First-principles data

Compound, Symmetry, System, Method, Remark, Result
Hg1 Se1 Te1 Zn1, "P3m1, trigonal", -, GGA-PBE, -, ρ_calc 6.543 g/cc; mean nearest-neighbour distance 2.590 angstrom; cell length a 4.388 angstrom; lattice constant c 7.191 angstrom; avg. NN distance at the Hg site (4 neighbors) 2.750 angstrom
Al1 B1 N2, "Pmma, orthorhombic", -, rev-vdW-DF2, without LO-TO splitting, highest phonon wavenumber at q = 0 (without LO–TO splitting) 1257 cm⁻¹
In4Te2SeS, P3m1, -3% biaxial strain in the (0001) plane, r2SCAN+D3(BJ), -, theoretical lowest direct bandgap 0.614 eV
Cu4 Fe3 In1, "Pmmm, orthorhombic", -, MACE-MPA-0 (machine-learned potential), -, lowest optical-branch frequency at the BZ center (negative for an imaginary mode) 87.30 cm⁻¹